Calculated properties

compound, space group, system, method, out-of-plane strain normal to (001) [%]
Dy2O2Te, "I4/mmm, no. 139", "biaxial ε∥ = +0.75%, (001) plane", DFT (PBE), -0.530